Computed values

Compound	Case	Functional	Remark	Electric quadrupole coupling constant C_Q of the O-17 nucleus [MHz]
InGaZnO4 (amorphous)	O atom (bonded to 1 In, 2 Ga and 1 Zn; 3.36 Å from the defect) at an O vacancy holding one H (charge -1; as H on metal; the missing O was bonded to 1 In, 2 Ga and 1 Zn; nearest metals Ga at 2.0 Å, Zn at 2.0 Å, Ga at 2.2 Å, In at 2.4 Å and Zn at 3.3 Å)	HSE06 on r2SCAN geometries	such values missed their lab check; a learned potential made the glass; it may ionize in a larger cell; metals trap two of the electrons, and in HSE06 such forms are almost never as stable as charge +1	-3.36